Simulation summary

According to GGA-PBEsol, a (112) slab of orthorhombic CaIn$_{4}$Ni (space group Cmcm) (without spin polarization) has a surface energy of 0.82 J/m².